Computed values

In2ScGaAl4O12 (P1, No. 1) by HSEsol (remark: doubtful: it includes the strain energy of another functional's geometry) -> mixing enthalpy with respect to Cm InGaAl2O6 and Cm InScAl2O6 3.841 meV per atom